DFT results

Formula; Functional; Remark; Result
free-standing h-BN monolayer with one NH3 molecule on it and a four-atom pore (one N and its three neighbours removed) whose 6 edge atoms are replaced by O; r²SCAN+rVV10; r2SCAN+rVV10 missed its lab check on the few such cases measured; "energy relative to the free gas (at the transition state for passing through) 0.91 eV; adsorption energy (in its physisorption well, negative if bound) -0.310 eV; barrier to pass through the sheet from its physisorption well 1.23 eV"
one HF molecule on free-standing graphene with a ten-atom hole (two fused rings) whose 8 rim atoms each carry one H; RPBE-D3(0) on r²SCAN+rVV10 geometries; "r2SCAN+rVV10 missed its lab check on the few such cases measured; partly strain, at r2SCAN+rVV10's lattice constant; only a gas that has settled in a well meets a barrier"; energy relative to the free gas (at the transition state for passing through) -0.081 eV